DFT results

1. monoclinic ZrO$_2$ in P2$_1$/c, Os$_\text{Zr}$ center, charge 0, spin 1, about C1 symmetry, nucleus: Zr with 7 O at 2.04 to 2.31 Å, 3.41 Å from the atom with the most spin: PBEsol on HSE06 geometries (remark: hardly checked against measurements for such a metal; the isotropic part lacks core polarization) axial ⁹¹Zr hyperfine coupling b (A∥ = a + 2b) -0.67 MHz